Calculated properties

We ran PBEsol+D3(BJ) on tin incorporated on the magnesium sublattice (SnMg) in antifluorite magnesium germanide (1/32 substitution) and found that its substitution energy is 1.24 eV.